r2SCAN run on Ir2Pt7 (No. 162) finished: density of states within about 0.2 eV of the Fermi level = 1.538 states/eV per atom